{"formula": "pair of neutral Li and Bi atoms in vacuum", "case": "zero of energy at infinitely separated atoms, lowest electronic state obtained", "xc": "scalar-relativistic ωB97M-V", "remark": "not checked against measurements", "interatomic potential at 0.4 Å [eV]": 813.1, "interatomic potential at 0.45 Å [eV]": 591.6, "interatomic potential at 0.5 Å [eV]": 441.8, "interatomic potential at 0.6 Å [eV]": 262.6}
{"formula": "diffusion of the Ni self-interstitial along the metastable form of the coincidence interface of NiAl(110) with N-terminated wurtzite AlN(000-1)", "case": "near-coincidence 8:11 cell, rotated through 12.4°, AlN layer under 3.7% and -2.7% in-plane strain", "xc": "r²SCAN", "remark": "this method missed its lab check; an idealized interface; the defect's lowest form includes an antisite, and might come apart; the clean interface may be only metastable", "ΔE_seg (reference: same defect in bulk NiAl, negative = segregation favored) [eV]": -3.72}
{"formula": "gas-phase reaction CF2CCHCCF → CF2CCCCF + H", "xc": "CCSD(T)//PBE0-D3(BJ)", "reaction enthalpy at 298 K [kJ mol⁻¹]": 351.2}
{"formula": "O3/O-terminated TiN(111), O filling the next N layer, one in three O bearing H", "case": "undissociated, 1.08 molecules/nm²", "xc": "vdW-DF2", "remark": "an idealized termination; at best metastable, as a reacted form is lower in r2SCAN+rVV10; a bond of the surface opens", "length of the shortest adsorbate-to-surface O-Ti bond [Å]": 1.95}
{"formula": "amorphous Al2O3 surface with an OH density of 7.2 nm⁻²", "case": "reaction Ru(tmm)(CO)3 → Ru(tmm)(CO)2* + CO (Ru(tmm)(CO)3 = tricarbonyl(trimethylenemethane)ruthenium), 1.11 nm² surface unit cell", "xc": "r2SCAN+rVV10", "remark": "this method missed its lab check on barriers; a lower path may exist; one patch of a glass that a learned potential made; the slab has a lower form", "reaction barrier from the adsorbed state [eV]": 1.57, "saddle-point energy relative to the isolated reactants [eV]": 0.79}
{"formula": "amorphous In-Ga-Zn oxide (In:Ga:Zn = 1:2:1)", "case": "Ga atom (bonded to 5 O; 3.89 Å from the defect) at an O vacancy (charge +2; the missing O was bonded to 2 In and 1 Ga; nearest metals In at 2.4 Å, Ga at 2.6 Å, Ga at 2.8 Å, In at 3.0 Å and Ga at 3.2 Å)", "xc": "HSE06 on r2SCAN geometries", "remark": "such values missed their lab check; a learned potential made the glass", "⁷¹Ga quadrupolar coupling constant C_Q [MHz]": -13.1}
{"formula": "gas-phase negative ion formation via e⁻ + TeOBr → TeO + Br⁻", "xc": "PBE0-D3(BJ)//ωB97X-D3(BJ)", "remark": "not checked against measurements", "thermochemical reaction threshold ΔE(0 K) [eV]": -1.13}
{"formula": "O vacancy near the interfaces of Hf0.5Zr0.5O2 over SiO2 on Si(001)", "case": "4.7 Å into the amorphous Hf0.5Zr0.5O2 from interface 3, the second interface of SiO2 with Hf0.5Zr0.5O2, at a site bonded to 2 Hf + 1 Zr", "xc": "HSE", "remark": "one site in one model; shallow levels aren't counted; includes a wider rearrangement of the stack; a lower structure may be missing", "equilibrium charge state at EF = E_VBM of Si [e]": 2, "q at EF = E_CBM of Si [e]": 0.00}
{"formula": "diamond cubic Si", "sg": "Fd-3m", "case": "C on Si's site next to interstitial H, net spin 0 μB at charge +1 and 1 μB at charge 0", "xc": "r²SCAN", "remark": "one charge would lose its carrier to a band; such barriers missed their lab check, and real ones can be far lower", "classical activation energy for hole capture at charge 0, from the CC diagram [eV]": 0.03, "ΔEb for h⁺ capture (Marcus), initial charge state 0 [eV]": 0.03}
{"formula": "polar orthorhombic (Pca21) Hf0.5Zr0.5O2 with Dy on 6.25% of the cation sites and compensating vacancies on 1.56% of the O sites", "case": "stress-free, one Hf15Zr15Dy2O63 SQS, monodomain, 1 = long axis, 3 = polarization direction with fluorite as the nonpolar reference", "xc": "LDA", "remark": "not checked against measurements", "second-order elastic constant C44 [GPa]": 85, "second-order elastic constant C55 [GPa]": 85, "second-order elastic constant C66 [GPa]": 121}
{"formula": "thermal atomic layer deposition of Mo on Mo(110) from MoCl4 and (CH3)2NNH2, with MoCl4 dosed first", "case": "doses: 10 Pa for 2 s then 100 Pa for 10 s, with 5 s purges", "xc": "a mean-field microkinetic model on optB88-vdW//rev-vdW-DF2 (worse than guessing on published processes)", "remark": "this model missed its lab check; no growth of Mo, with solid C favoured; that may be false, as this functional puts deposition too far uphill", "net GPC (Mo, 200 °C) [atoms/nm²]": 0.00, "net GPC (Mo, 300 °C) [atoms/nm²]": 0.00}
{"formula": "Ru", "sg": "P6_3/mmc, #194", "case": "O at an interstitial site (O_i), most stable position, O coordination: 4 Ru, O source: O2(g)", "xc": "PBEsol on rescaled r2SCAN geometries", "remark": "the same calculation in r2SCAN missed its lab check on heats of solution", "solution energy without ZPE correction [eV]": 1.25, "solution energy including r2SCAN zero-point energy [eV]": 1.33}
{"formula": "clean, unfunctionalized surface of amorphous HfO2", "case": "reaction Hf(NMe2)4 → Hf(NMe2)3* + NMe2* (Hf(NMe2)4 = tetrakis(dimethylamido)hafnium), 1.19 nm² surface unit cell", "xc": "optB88-vdW//r2SCAN+rVV10", "remark": "not checked against measurements; one patch of a glass that a learned potential made; other bonds change too", "annealed-surface reaction energy, separated reactants to adsorbed products [eV]": -4.30}
{"formula": "gas-phase reaction ZnMe(OSiH3) → ZnMe + OSiH3", "xc": "a collision-limit estimate on CCSD(T)//PBE0-D3(BJ)", "remark": "not checked against measurements", "upper-limit estimate of log10(k∞ / s⁻¹) at T = 200 °C": -35.1, "upper-limit estimate of log10(k∞ / s⁻¹) at T = 300 °C": -25.9, "upper-limit estimate of log10(k∞ / s⁻¹) at T = 400 °C": -19.4}
{"formula": "V_O+2H near the interface of a-SiO2 on a-InGaZnO4 (model 2)", "case": "1.8 angstroms inside the SiO2 (amorphous) from interface 2", "xc": "HISS", "remark": "one site in one model; the passivant doesn't stay bonded at the defect; its depth differs with its charge; not checked against measurements", "energy change on passivation, atoms exchanged with H2 molecules, Fermi level at midgap of amorphous InGaZnO4 (negative if exothermic) [eV]": -2.61}
{"formula": "polar orthorhombic (Pca21) HfO2 with Al on 6.25% of the cation sites and compensating vacancies on 1.56% of the O sites", "case": "(111) film, εxx = εyy = -1%, single SQS cell (Hf30Al2O63), lowest unconstrained switching pathway found, 32 f.u. switched", "xc": "r2SCAN+rVV10", "remark": "the saddle is unconfirmed", "average volume per cation in the transition-state structure [Å^3]": 33.66, "calculated Eg (at the transition state) [eV]": 4.79}